Relaxed structures from a DFT study of the reaction O-Ni(iPr-amd)* + N2H4 → O-Ni(NHNH2)* + HiPr-amd (co-reactant's ligand exchange; following O-H* + Ni(iPr-amd)2 → O-Ni(iPr-amd)* + HiPr-amd; the grafted Ni is bonded to one O and one OH of the surface; iPr-amd = N,N'-diisopropylacetamidinato) on α-cristobalite SiO2(101) with 4.9 single silanols per nm²

They can include metastable forms and reference structures, such as a clean host or a free molecule. Learned potentials proposed many of the starting structures, and made any amorphous part.

A slab (H18N2NiO64Si32), relaxed in r2SCAN+rVV10 with the first 40 atoms held:
117
Lattice="12.8567 0 0 -2.0524 12.6918 0 0 0 27.5" pbc="T T F"
H 7.08 2.814 6
H 3.353 5.987 6
H -0.375 9.16 6
H 8.755 12.333 6
H 1.73 0.184 6.474
H 10.859 3.357 6.474
H 7.132 6.53 6.474
H 3.405 9.703 6.474
O 5.86 1.102 7.332
O 2.133 4.275 7.332
O 11.262 7.448 7.332
O 7.535 10.621 7.332
Si 6.589 2.542 7.355
Si 2.862 5.715 7.355
Si -0.866 8.888 7.355
Si 8.264 12.061 7.355
Si 2.254 0.294 7.843
O 9.266 0.518 7.774
Si 11.383 3.467 7.843
O 5.539 3.691 7.774
Si 7.656 6.64 7.843
O 1.812 6.864 7.774
Si 3.929 9.813 7.843
O 10.942 10.037 7.774
O 0 2.816 7.898
O 9.129 5.989 7.898
O 5.402 9.162 7.898
O 1.675 12.335 7.898
Si 5.232 0.017 8.345
O 2.383 1.84 8.29
Si 1.505 3.19 8.345
O 11.512 5.013 8.29
Si 10.634 6.363 8.345
O 7.785 8.186 8.29
Si 6.907 9.536 8.345
O 4.058 11.358 8.29
O 7.806 2.577 8.414
O 4.078 5.75 8.414
O 0.351 8.923 8.414
O 9.48 12.096 8.414
Si 5.379 4.89 8.843
Si 9.101 1.717 8.858
O 10.408 2.671 8.862
O 6.677 5.85 8.864
Si 1.653 8.065 8.853
O 2.951 9.023 8.866
Si 10.78 11.241 8.855
O -0.773 12.194 8.864
O 5.264 0.69 9.799
O 1.537 3.805 9.84
O 10.669 7.009 9.822
O 6.873 10.184 9.825
O 5.192 4.268 10.321
O 8.883 1.159 10.354
O 1.482 7.487 10.357
O 10.604 10.695 10.37
Si 4.604 0.48 11.242
O 0.019 2.178 11.246
O 9.192 5.365 11.232
O 1.736 11.758 11.233
Si 0.853 3.566 11.276
Si 9.988 6.775 11.26
O 5.418 8.617 11.339
Si 6.222 10.031 11.3
O 3.548 1.679 11.524
O -0.127 4.809 11.599
O 8.986 7.995 11.583
O 5.244 11.252 11.654
Si 5.677 4.546 11.837
Si 9.337 1.367 11.898
Si 1.937 7.71 11.896
Si 11.057 10.905 11.911
O 10.812 0.729 12.1
O 7.137 3.936 12.131
O 5.789 6.126 12.103
O 9.525 2.944 12.241
O 3.399 7.112 12.21
O 2.031 9.286 12.249
O -0.308 10.335 12.168
Si 1.252 10.684 12.334
O -1.708 12.468 12.325
O 5.731 0.543 12.368
Si 12.335 1.141 12.374
O 1.984 3.534 12.442
Si 8.685 4.313 12.365
O 11.149 6.777 12.391
Si 4.963 7.482 12.394
O 7.444 10.008 12.364
Si 3.38 2.761 12.712
Si -0.383 5.922 12.747
Si 8.732 9.117 12.729
O 4.602 3.812 12.808
O 10.028 10.085 12.85
O 8.292 0.657 12.88
O 0.872 6.944 12.85
Si 4.958 12.327 12.879
O 12.507 1.869 13.831
O 8.897 5.006 13.828
O 1.645 11.307 13.823
O 5.244 7.947 13.925
H 1.514 12.258 13.955
O 3.248 1.94 14.127
H 6.165 8.167 14.136
O 8.359 8.37 14.13
H -0.425 4.259 14.238
H 9.789 4.947 14.193
O -0.695 5.182 14.165
H 0.436 1.635 14.334
H 8.697 7.477 14.26
O 4.628 11.699 14.272
H 3.941 2.098 14.773
Ni 3.262 10.615 14.883
H 2.522 8.273 15.445
H 4.571 8.91 15.69
N 2.654 9.18 15.887
N 3.973 9.574 16.186
H 2.02 9.32 16.666

A slab (H18N2NiO64Si32, net moment 2 μB), relaxed in r2SCAN+rVV10 with the first 40 atoms held:
117
Lattice="12.8567 0 0 -2.0524 12.6918 0 0 0 27.5" pbc="T T F"
H 7.08 2.814 6
H 3.353 5.987 6
H -0.375 9.16 6
H 8.755 12.333 6
H 1.73 0.184 6.474
H 10.859 3.357 6.474
H 7.132 6.53 6.474
H 3.405 9.703 6.474
O 5.86 1.102 7.332
O 2.133 4.275 7.332
O 11.262 7.448 7.332
O 7.535 10.621 7.332
Si 6.589 2.542 7.355
Si 2.862 5.715 7.355
Si -0.866 8.888 7.355
Si 8.264 12.061 7.355
Si 2.254 0.294 7.843
O 9.266 0.518 7.774
Si 11.383 3.467 7.843
O 5.539 3.691 7.774
Si 7.656 6.64 7.843
O 1.812 6.864 7.774
Si 3.929 9.813 7.843
O 10.942 10.037 7.774
O 0 2.816 7.898
O 9.129 5.989 7.898
O 5.402 9.162 7.898
O 1.675 12.335 7.898
Si 5.232 0.017 8.345
O 2.383 1.84 8.29
Si 1.505 3.19 8.345
O 11.512 5.013 8.29
Si 10.634 6.363 8.345
O 7.785 8.186 8.29
Si 6.907 9.536 8.345
O 4.058 11.358 8.29
O 7.806 2.577 8.414
O 4.078 5.75 8.414
O 0.351 8.923 8.414
O 9.48 12.096 8.414
Si 5.379 4.891 8.846
Si 9.105 1.719 8.852
O 10.408 2.675 8.862
O 6.679 5.849 8.864
Si 1.651 8.066 8.856
O 2.952 9.021 8.865
Si 10.774 11.239 8.85
O -0.773 12.187 8.866
O 5.264 0.64 9.831
O 1.543 3.812 9.835
O 10.675 7.016 9.817
O 6.904 10.173 9.827
O 8.913 1.155 10.348
O 5.199 4.286 10.333
O 10.52 10.688 10.346
O 1.479 7.496 10.363
O 0.095 2.134 11.244
O 9.213 5.352 11.21
Si 4.626 0.422 11.292
Si 0.88 3.549 11.277
Si 10.001 6.765 11.255
O 5.439 8.591 11.321
Si 6.253 9.996 11.293
O 1.744 11.72 11.304
O 3.605 1.648 11.589
O -0.129 4.764 11.617
O 8.985 7.967 11.595
O 5.282 11.23 11.627
Si 5.699 4.545 11.85
Si 9.399 1.374 11.878
Si 1.937 7.707 11.903
Si 11.046 10.85 11.867
O -0.338 10.21 11.978
O 10.866 0.729 12.092
O 7.164 3.929 12.119
O 9.567 2.947 12.229
O 5.806 6.12 12.154
O 3.407 7.103 12.185
O 2.018 9.268 12.304
O -1.665 12.406 12.304
O 5.763 0.459 12.427
Si 12.403 1.095 12.369
O 2.025 3.543 12.427
Si 8.712 4.308 12.35
O 11.164 6.76 12.382
Si 4.965 7.478 12.395
O 7.451 9.975 12.381
Si 1.171 10.638 12.364
Si 3.405 2.762 12.741
Si -0.375 5.897 12.748
Si 8.742 9.086 12.745
O 4.644 3.796 12.829
O 0.89 6.903 12.849
O 10.034 10.058 12.849
Si 5.05 12.304 12.843
O 8.345 0.664 12.853
O -0.273 1.801 13.833
O 8.926 5.003 13.812
O 5.193 7.994 13.919
O 1.278 11.22 13.88
H 1.103 12.157 14.017
O 3.193 2.016 14.184
H 9.826 4.96 14.163
O -0.716 5.176 14.171
H 6.104 8.183 14.186
O 8.382 8.344 14.151
H 0.564 1.648 14.282
H -0.405 4.27 14.282
H 8.7 7.441 14.266
O 4.882 11.619 14.252
H 3.946 2.013 14.78
H 3.119 7.965 15.103
H 1.703 8.884 15.268
N 2.714 8.864 15.341
Ni 3.945 10.52 15.29
N 3.223 9.475 16.519
H 3.394 8.841 17.289

A slab (H18N2NiO64Si32), relaxed in r2SCAN+rVV10 with the first 40 atoms held:
117
Lattice="12.8567 0 0 -2.0524 12.6918 0 0 0 27.5" pbc="T T F"
H 7.08 2.814 6
H 3.353 5.987 6
H -0.375 9.16 6
H 8.755 12.333 6
H 1.73 0.184 6.474
H 10.859 3.357 6.474
H 7.132 6.53 6.474
H 3.405 9.703 6.474
O 5.86 1.102 7.332
O 2.133 4.275 7.332
O 11.262 7.448 7.332
O 7.535 10.621 7.332
Si 6.589 2.542 7.355
Si 2.862 5.715 7.355
Si -0.866 8.888 7.355
Si 8.264 12.061 7.355
Si 2.254 0.294 7.843
O 9.266 0.518 7.774
Si 11.383 3.467 7.843
O 5.539 3.691 7.774
Si 7.656 6.64 7.843
O 1.812 6.864 7.774
Si 3.929 9.813 7.843
O 10.942 10.037 7.774
O 0 2.816 7.898
O 9.129 5.989 7.898
O 5.402 9.162 7.898
O 1.675 12.335 7.898
Si 5.232 0.017 8.345
O 2.383 1.84 8.29
Si 1.505 3.19 8.345
O 11.512 5.013 8.29
Si 10.634 6.363 8.345
O 7.785 8.186 8.29
Si 6.907 9.536 8.345
O 4.058 11.358 8.29
O 7.806 2.577 8.414
O 4.078 5.75 8.414
O 0.351 8.923 8.414
O 9.48 12.096 8.414
Si 5.378 4.89 8.84
Si 1.656 8.067 8.849
Si 9.1 1.716 8.861
O 10.407 2.67 8.863
O 6.678 5.847 8.865
O 2.95 9.029 8.865
Si 10.779 11.239 8.855
O -0.774 12.192 8.864
O 5.284 0.704 9.792
O 1.514 3.799 9.849
O 10.672 6.999 9.823
O 6.877 10.192 9.819
O 5.169 4.265 10.312
O 8.876 1.164 10.36
O 1.521 7.49 10.359
O 10.599 10.673 10.361
Si 4.606 0.498 11.223
O 1.714 11.791 11.19
O 0 2.222 11.315
Si 0.849 3.599 11.307
O 9.194 5.394 11.288
Si 10.006 6.797 11.275
O 5.45 8.609 11.343
Si 6.244 10.025 11.297
O 3.565 1.704 11.506
O 9.012 8.03 11.573
O 5.241 11.232 11.648
O -0.082 4.871 11.651
Si 5.689 4.534 11.817
Si 9.334 1.36 11.906
Si 1.99 7.749 11.885
Si 11.055 10.909 11.898
O 10.799 0.703 12.1
O 7.144 3.896 12.063
O 5.821 6.111 12.085
O -0.304 10.337 12.147
O 2.071 9.338 12.208
O 9.516 2.932 12.267
O 3.444 7.163 12.254
Si 1.246 10.712 12.285
O -1.706 12.478 12.264
O 5.72 0.52 12.365
Si 12.316 1.137 12.401
Si 8.679 4.302 12.376
O 11.177 6.806 12.392
Si 5.033 7.477 12.421
O 7.47 10.03 12.351
O 1.999 3.535 12.458
Si 3.399 2.769 12.707
Si 8.752 9.131 12.741
O 4.621 3.82 12.812
Si -0.333 6.002 12.79
O 8.281 0.64 12.885
O 0.922 7.03 12.865
O 10.053 10.092 12.866
Si 4.954 12.311 12.858
O 1.648 11.349 13.778
O 12.411 1.751 13.899
O 8.925 4.892 13.873
O 5.504 7.873 13.911
H 1.533 12.305 13.907
H 8.719 5.819 14.042
O 3.297 1.916 14.107
O 8.453 8.354 14.138
H 0.384 2.148 14.178
O -0.47 5.364 14.272
H 7.5 8.242 14.295
O 4.604 11.664 14.253
H 11.56 4.909 14.463
H 4.936 8.374 14.57
Ni 3.227 10.529 14.682
H 3.943 2.143 14.781
H 2.324 8.185 15.023
N 2.588 9.01 15.556
N 3.987 9.189 15.636
H 2.068 9.071 16.426
H 4.223 9.513 16.575

A slab (H18N2NiO64Si32, net moment 2 μB), relaxed in r2SCAN+rVV10 with the first 40 atoms held:
117
Lattice="12.8567 0 0 -2.0524 12.6918 0 0 0 27.5" pbc="T T F"
H 7.08 2.814 6
H 3.353 5.987 6
H -0.375 9.16 6
H 8.755 12.333 6
H 1.73 0.184 6.474
H 10.859 3.357 6.474
H 7.132 6.53 6.474
H 3.405 9.703 6.474
O 5.86 1.102 7.332
O 2.133 4.275 7.332
O 11.262 7.448 7.332
O 7.535 10.621 7.332
Si 6.589 2.542 7.355
Si 2.862 5.715 7.355
Si -0.866 8.888 7.355
Si 8.264 12.061 7.355
Si 2.254 0.294 7.843
O 9.266 0.518 7.774
Si 11.383 3.467 7.843
O 5.539 3.691 7.774
Si 7.656 6.64 7.843
O 1.812 6.864 7.774
Si 3.929 9.813 7.843
O 10.942 10.037 7.774
O 0 2.816 7.898
O 9.129 5.989 7.898
O 5.402 9.162 7.898
O 1.675 12.335 7.898
Si 5.232 0.017 8.345
O 2.383 1.84 8.29
Si 1.505 3.19 8.345
O 11.512 5.013 8.29
Si 10.634 6.363 8.345
O 7.785 8.186 8.29
Si 6.907 9.536 8.345
O 4.058 11.358 8.29
O 7.806 2.577 8.414
O 4.078 5.75 8.414
O 0.351 8.923 8.414
O 9.48 12.096 8.414
Si 5.379 4.892 8.843
Si 1.656 8.065 8.843
Si 9.102 1.718 8.86
O 10.408 2.672 8.862
O 6.679 5.848 8.863
O 2.948 9.029 8.864
Si 10.779 11.238 8.856
O -0.773 12.192 8.863
O 5.254 0.678 9.809
O 1.509 3.816 9.841
O 10.666 7.011 9.819
O 6.897 10.172 9.823
O 5.182 4.299 10.331
O 1.519 7.45 10.334
O 8.888 1.173 10.362
O 10.605 10.672 10.363
Si 4.594 0.544 11.261
O 0.018 2.246 11.325
Si 0.843 3.636 11.3
O 9.162 5.435 11.283
Si 9.986 6.83 11.266
Si 6.24 10.058 11.292
O 1.647 11.876 11.311
O 5.403 8.672 11.394
O 3.605 1.794 11.527
O -0.111 4.898 11.629
O 9.003 8.074 11.555
O 5.275 11.317 11.553
Si 5.69 4.598 11.837
Si 9.35 1.397 11.902
Si 1.975 7.758 11.852
Si 11.048 10.918 11.902
O 10.813 0.745 12.11
O 7.134 3.946 12.105
O 5.826 6.178 12.099
O 2.077 9.363 12.065
O 9.515 2.973 12.245
O 3.421 7.162 12.249
O -0.325 10.321 12.181
O -1.699 12.49 12.248
Si 1.224 10.697 12.313
O 5.73 0.547 12.386
Si 12.337 1.156 12.406
O 1.998 3.615 12.444
Si 8.679 4.341 12.382
O 11.149 6.831 12.39
O 7.447 10.057 12.367
Si 4.996 7.518 12.452
Si 3.396 2.856 12.724
Si 8.734 9.158 12.738
O 4.609 3.916 12.84
Si -0.355 6.029 12.771
O 0.892 7.067 12.833
Si 4.987 12.338 12.808
O 8.294 0.684 12.885
O 10.028 10.126 12.87
O 12.45 1.754 13.908
O 8.964 4.924 13.875
O 1.659 11.158 13.864
O 5.412 7.935 13.955
O 3.262 2.028 14.131
H 8.758 5.85 14.052
O 8.447 8.354 14.123
O 4.672 11.567 14.146
H 1.597 12.103 14.061
H 0.438 2.109 14.199
O -0.472 5.394 14.254
H 7.503 8.301 14.339
H 11.562 4.936 14.458
Ni 3.435 10.246 14.51
H 2.553 7.496 14.65
H 4.821 8.225 14.716
H 3.876 2.274 14.826
N 2.47 8.443 15.01
H 1.594 8.533 15.516
N 3.627 8.869 15.753
H 3.487 8.786 16.755

A slab (H18N2NiO64Si32), relaxed in r2SCAN+rVV10 with the first 40 atoms held:
117
Lattice="12.8567 0 0 -2.0524 12.6918 0 0 0 27.5" pbc="T T F"
H 7.08 2.814 6
H 3.353 5.987 6
H -0.375 9.16 6
H 8.755 12.333 6
H 1.73 0.184 6.474
H 10.859 3.357 6.474
H 7.132 6.53 6.474
H 3.405 9.703 6.474
O 5.86 1.102 7.332
O 2.133 4.275 7.332
O 11.262 7.448 7.332
O 7.535 10.621 7.332
Si 6.589 2.542 7.355
Si 2.862 5.715 7.355
Si -0.866 8.888 7.355
Si 8.264 12.061 7.355
Si 2.254 0.294 7.843
O 9.266 0.518 7.774
Si 11.383 3.467 7.843
O 5.539 3.691 7.774
Si 7.656 6.64 7.843
O 1.812 6.864 7.774
Si 3.929 9.813 7.843
O 10.942 10.037 7.774
O 0 2.816 7.898
O 9.129 5.989 7.898
O 5.402 9.162 7.898
O 1.675 12.335 7.898
Si 5.232 0.017 8.345
O 2.383 1.84 8.29
Si 1.505 3.19 8.345
O 11.512 5.013 8.29
Si 10.634 6.363 8.345
O 7.785 8.186 8.29
Si 6.907 9.536 8.345
O 4.058 11.358 8.29
O 7.806 2.577 8.414
O 4.078 5.75 8.414
O 0.351 8.923 8.414
O 9.48 12.096 8.414
Si 1.647 8.063 8.843
Si 10.782 11.241 8.848
Si 9.102 1.715 8.865
O 10.407 2.671 8.862
Si 5.379 4.896 8.852
O 6.682 5.848 8.864
O 2.949 9.018 8.868
O -0.772 12.195 8.864
O 5.244 0.659 9.823
O 1.536 3.823 9.829
O 10.642 7.002 9.827
O 6.959 10.165 9.823
O 1.408 7.461 10.324
O 8.901 1.154 10.366
O 5.178 4.365 10.364
O 10.621 10.672 10.352
O 0.037 2.177 11.223
O 5.428 8.572 11.245
Si 4.624 0.45 11.291
Si 0.847 3.578 11.26
O 9.233 5.333 11.282
Si 9.991 6.765 11.282
Si 6.264 9.97 11.262
O 1.761 11.724 11.297
O 5.279 11.21 11.529
O 3.6 1.66 11.612
O -0.152 4.801 11.591
O 8.972 7.968 11.625
Si 1.923 7.656 11.84
Si 9.346 1.331 11.92
Si 5.658 4.59 11.895
Si 11.057 10.905 11.891
O 3.394 7.039 12.029
O 10.84 0.742 12.131
O 7.118 3.959 12.128
O 2.047 9.235 12.187
O -0.323 10.296 12.191
O 9.467 2.901 12.302
O 5.773 6.151 12.308
Si 1.243 10.615 12.331
O -1.67 12.47 12.268
O 5.774 0.457 12.405
Si 12.375 1.143 12.365
O 1.985 3.566 12.413
Si 8.668 4.298 12.403
O 11.175 6.799 12.385
Si 4.908 7.514 12.353
O 7.408 9.913 12.404
Si -0.383 5.912 12.747
Si 3.356 2.783 12.753
O 4.594 3.815 12.839
O 0.898 6.907 12.843
Si 8.758 9.099 12.777
O 10 10.139 12.827
Si 5.001 12.2 12.812
O 8.33 0.534 12.881
O -0.262 1.843 13.826
O 5.048 8.18 13.835
O 8.827 4.977 13.873
H 5.073 9.153 13.875
O 1.593 11.209 13.859
O 4.693 11.351 14.103
H 0.633 1.79 14.183
O 3.062 2.094 14.202
H 9.724 5.069 14.215
O -0.707 5.183 14.164
O 8.669 8.427 14.244
H -0.435 4.263 14.258
H 8.24 7.569 14.313
H 0.881 11.134 14.504
H 3.786 1.611 14.61
Ni 3.181 10.533 14.861
H 2.135 8.533 15.564
H 4.281 8.572 15.898
N 2.368 9.398 16.061
N 3.766 9.405 16.183
H 4.092 9.808 17.054

A slab (H18N2NiO64Si32, net moment 2 μB), relaxed in r2SCAN+rVV10 with the first 40 atoms held:
117
Lattice="12.8567 0 0 -2.0524 12.6918 0 0 0 27.5" pbc="T T F"
H 7.08 2.814 6
H 3.353 5.987 6
H -0.375 9.16 6
H 8.755 12.333 6
H 1.73 0.184 6.474
H 10.859 3.357 6.474
H 7.132 6.53 6.474
H 3.405 9.703 6.474
O 5.86 1.102 7.332
O 2.133 4.275 7.332
O 11.262 7.448 7.332
O 7.535 10.621 7.332
Si 6.589 2.542 7.355
Si 2.862 5.715 7.355
Si -0.866 8.888 7.355
Si 8.264 12.061 7.355
Si 2.254 0.294 7.843
O 9.266 0.518 7.774
Si 11.383 3.467 7.843
O 5.539 3.691 7.774
Si 7.656 6.64 7.843
O 1.812 6.864 7.774
Si 3.929 9.813 7.843
O 10.942 10.037 7.774
O 0 2.816 7.898
O 9.129 5.989 7.898
O 5.402 9.162 7.898
O 1.675 12.335 7.898
Si 5.232 0.017 8.345
O 2.383 1.84 8.29
Si 1.505 3.19 8.345
O 11.512 5.013 8.29
Si 10.634 6.363 8.345
O 7.785 8.186 8.29
Si 6.907 9.536 8.345
O 4.058 11.358 8.29
O 7.806 2.577 8.414
O 4.078 5.75 8.414
O 0.351 8.923 8.414
O 9.48 12.096 8.414
Si 5.378 4.89 8.85
Si 10.773 11.238 8.85
Si 9.108 1.72 8.853
O 10.408 2.678 8.861
O 6.678 5.849 8.864
Si 1.652 8.066 8.854
O 2.952 9.022 8.865
O -0.774 12.186 8.866
O 5.255 0.63 9.837
O 1.536 3.838 9.821
O 10.673 7.019 9.817
O 6.907 10.168 9.828
O 5.191 4.29 10.338
O 10.513 10.675 10.34
O 8.941 1.162 10.356
O 1.484 7.493 10.361
O 0.105 2.169 11.245
O 9.172 5.387 11.208
Si 9.983 6.787 11.248
Si 4.611 0.436 11.302
Si 0.873 3.594 11.265
O 5.409 8.616 11.332
Si 6.243 10.01 11.288
O 1.708 11.747 11.323
O 3.614 1.678 11.594
O -0.151 4.802 11.592
O 8.977 8.003 11.574
O 5.289 11.265 11.596
Si 9.41 1.411 11.888
Si 5.669 4.55 11.863
Si 1.922 7.722 11.902
Si 11.028 10.864 11.861
O -0.363 10.21 11.99
O 7.139 3.949 12.139
O 10.878 0.792 12.152
O 9.55 2.989 12.223
O 5.779 6.133 12.152
O 3.389 7.129 12.223
O 2.003 9.288 12.286
O -1.675 12.424 12.256
O 5.754 0.456 12.436
Si 12.432 1.129 12.381
O 2.029 3.634 12.397
Si 8.685 4.341 12.353
O 11.135 6.777 12.387
Si 4.95 7.492 12.402
O 7.428 9.988 12.388
Si 1.142 10.654 12.369
Si 3.364 2.786 12.745
Si -0.398 5.918 12.739
Si 8.729 9.105 12.737
O 8.343 0.697 12.849
O 4.614 3.809 12.843
O 0.864 6.932 12.848
Si 5.062 12.326 12.823
O 10.01 10.087 12.852
O -0.17 1.811 13.842
O 8.912 5.042 13.812
O 5.232 8.013 13.925
O 1.233 11.325 13.85
H 6.165 8.179 14.136
O 8.362 8.338 14.131
H 0.743 1.771 14.161
O 3.024 2.058 14.164
H 9.814 4.988 14.156
O -0.73 5.186 14.157
H 8.688 7.435 14.231
O 4.937 11.599 14.226
H 3.459 1.217 14.341
H -0.399 4.288 14.276
H 1.409 10.719 14.588
H 2.178 8.347 14.943
Ni 3.869 10.362 14.917
N 2.585 9.174 15.368
H 4.14 8.011 16.061
N 3.643 8.867 16.28
H 3.363 8.92 17.253

A slab (H18N2NiO64Si32), relaxed in r2SCAN+rVV10 with the first 40 atoms held:
117
Lattice="12.8567 0 0 -2.0524 12.6918 0 0 0 27.5" pbc="T T F"
H 7.08 2.814 6
H 3.353 5.987 6
H -0.375 9.16 6
H 8.755 12.333 6
H 1.73 0.184 6.474
H 10.859 3.357 6.474
H 7.132 6.53 6.474
H 3.405 9.703 6.474
O 5.86 1.102 7.332
O 2.133 4.275 7.332
O 11.262 7.448 7.332
O 7.535 10.621 7.332
Si 6.589 2.542 7.355
Si 2.862 5.715 7.355
Si -0.866 8.888 7.355
Si 8.264 12.061 7.355
Si 2.254 0.294 7.843
O 9.266 0.518 7.774
Si 11.383 3.467 7.843
O 5.539 3.691 7.774
Si 7.656 6.64 7.843
O 1.812 6.864 7.774
Si 3.929 9.813 7.843
O 10.942 10.037 7.774
O 0 2.816 7.898
O 9.129 5.989 7.898
O 5.402 9.162 7.898
O 1.675 12.335 7.898
Si 5.232 0.017 8.345
O 2.383 1.84 8.29
Si 1.505 3.19 8.345
O 11.512 5.013 8.29
Si 10.634 6.363 8.345
O 7.785 8.186 8.29
Si 6.907 9.536 8.345
O 4.058 11.358 8.29
O 7.806 2.577 8.414
O 4.078 5.75 8.414
O 0.351 8.923 8.414
O 9.48 12.096 8.414
Si 1.649 8.067 8.848
Si 9.099 1.714 8.863
O 10.407 2.668 8.864
Si 5.379 4.897 8.852
O 6.683 5.847 8.864
O 2.953 9.02 8.865
Si 10.78 11.239 8.854
O -0.774 12.194 8.863
O 5.271 0.664 9.817
O 1.515 3.793 9.849
O 10.656 6.986 9.83
O 6.968 10.177 9.814
O 1.436 7.506 10.347
O 8.86 1.154 10.357
O 5.173 4.383 10.372
O 10.607 10.665 10.357
O 5.458 8.557 11.23
Si 6.261 9.972 11.241
O 1.703 11.735 11.226
Si 4.605 0.432 11.257
O 0.006 2.179 11.289
Si 0.837 3.568 11.296
O 9.204 5.339 11.291
Si 9.999 6.753 11.281
O 5.255 11.197 11.491
O 3.594 1.658 11.56
O -0.123 4.817 11.639
O 8.986 7.97 11.599
Si 9.311 1.306 11.909
Si 5.656 4.596 11.903
Si 1.935 7.711 11.871
Si 11.053 10.887 11.899
O 10.79 0.678 12.079
O 7.111 3.954 12.13
O 3.408 7.095 12.073
O -0.318 10.3 12.171
O 9.44 2.872 12.312
O 5.773 6.152 12.345
O 2.061 9.284 12.252
Si 1.237 10.659 12.335
O -1.716 12.452 12.28
O 5.723 0.402 12.405
Si 12.307 1.114 12.387
O 1.986 3.505 12.446
Si 8.67 4.28 12.405
O 11.163 6.768 12.401
Si 4.934 7.534 12.37
O 7.414 9.95 12.376
Si 3.383 2.745 12.732
Si 8.737 9.094 12.742
O 4.585 3.817 12.842
Si -0.356 5.942 12.791
O 0.907 6.951 12.849
O 10.019 10.075 12.839
Si 4.97 12.169 12.781
O 8.283 0.515 12.868
O 5.151 8.23 13.834
O 1.628 11.297 13.822
O 12.379 1.75 13.877
O 8.973 4.878 13.89
H 4.984 9.194 13.897
H 1.402 12.229 13.974
O 3.26 1.894 14.128
H 0.311 2.232 14.138
H 8.783 5.809 14.055
O 4.701 11.26 14.052
O 8.482 8.338 14.165
O -0.51 5.274 14.256
H 11.489 4.881 14.45
H 7.557 8.351 14.437
H 3.698 2.252 14.903
Ni 3.214 10.741 15.008
H 4.174 8.178 15.928
N 3.615 9.985 16.503
N 4.191 8.766 16.752
H 5.121 8.818 17.155
H 3.862 10.587 17.288

A slab (H18N2NiO64Si32), relaxed in r2SCAN+rVV10 with the first 40 atoms held:
117
Lattice="12.8567 0 0 -2.0524 12.6918 0 0 0 27.5" pbc="T T F"
H 7.08 2.814 6
H 3.353 5.987 6
H -0.375 9.16 6
H 8.755 12.333 6
H 1.73 0.184 6.474
H 10.859 3.357 6.474
H 7.132 6.53 6.474
H 3.405 9.703 6.474
O 5.86 1.102 7.332
O 2.133 4.275 7.332
O 11.262 7.448 7.332
O 7.535 10.621 7.332
Si 6.589 2.542 7.355
Si 2.862 5.715 7.355
Si -0.866 8.888 7.355
Si 8.264 12.061 7.355
Si 2.254 0.294 7.843
O 9.266 0.518 7.774
Si 11.383 3.467 7.843
O 5.539 3.691 7.774
Si 7.656 6.64 7.843
O 1.812 6.864 7.774
Si 3.929 9.813 7.843
O 10.942 10.037 7.774
O 0 2.816 7.898
O 9.129 5.989 7.898
O 5.402 9.162 7.898
O 1.675 12.335 7.898
Si 5.232 0.017 8.345
O 2.383 1.84 8.29
Si 1.505 3.19 8.345
O 11.512 5.013 8.29
Si 10.634 6.363 8.345
O 7.785 8.186 8.29
Si 6.907 9.536 8.345
O 4.058 11.358 8.29
O 7.806 2.577 8.414
O 4.078 5.75 8.414
O 0.351 8.923 8.414
O 9.48 12.096 8.414
Si 1.649 8.067 8.848
Si 9.099 1.714 8.863
O 10.407 2.668 8.864
Si 5.379 4.898 8.853
O 6.684 5.847 8.864
O 2.953 9.02 8.865
Si 10.779 11.239 8.853
O -0.774 12.193 8.863
O 5.273 0.657 9.821
O 1.516 3.792 9.849
O 10.656 6.986 9.831
O 6.974 10.176 9.813
O 1.435 7.506 10.347
O 8.861 1.154 10.357
O 5.173 4.388 10.374
O 10.595 10.665 10.354
O 5.459 8.555 11.222
Si 6.263 9.97 11.237
O 1.696 11.736 11.232
Si 4.61 0.428 11.263
O 0.006 2.174 11.286
Si 0.838 3.562 11.296
O 9.207 5.334 11.29
Si 10.001 6.749 11.281
O 5.259 11.195 11.484
O 3.606 1.66 11.563
O -0.121 4.812 11.642
O 8.987 7.964 11.602
Si 9.311 1.304 11.911
Si 5.655 4.602 11.905
Si 1.933 7.711 11.871
Si 11.044 10.884 11.894
O 10.791 0.677 12.08
O 7.11 3.959 12.131
O 3.407 7.098 12.072
O -0.328 10.287 12.151
O 9.437 2.869 12.315
O 2.055 9.285 12.253
Si 1.222 10.654 12.33
O -1.715 12.448 12.279
O 5.725 0.386 12.415
Si 12.309 1.111 12.387
O 1.985 3.494 12.448
Si 8.67 4.279 12.406
O 5.771 6.157 12.351
O 11.164 6.763 12.401
Si 4.932 7.54 12.368
O 7.411 9.941 12.378
Si 3.387 2.746 12.736
Si 8.736 9.089 12.744
O 4.586 3.822 12.845
Si -0.355 5.938 12.793
O 0.907 6.948 12.849
O 10.013 10.076 12.838
Si 4.978 12.154 12.786
O 8.284 0.511 12.868
O 5.14 8.252 13.826
O 1.584 11.288 13.828
O 12.385 1.747 13.875
O 8.974 4.88 13.89
H 5.002 9.224 13.875
O 4.714 11.238 14.049
H 1.35 12.217 13.981
O 3.262 1.91 14.14
H 0.32 2.224 14.138
H 8.782 5.811 14.053
O 8.487 8.33 14.167
O -0.508 5.272 14.258
H 11.492 4.875 14.452
H 7.573 8.376 14.468
H 3.796 2.215 14.876
Ni 3.178 10.704 14.98
H 4.222 8.125 15.78
N 3.542 9.846 16.48
N 4.037 8.582 16.666
H 4.83 8.532 17.295
H 3.646 10.35 17.356
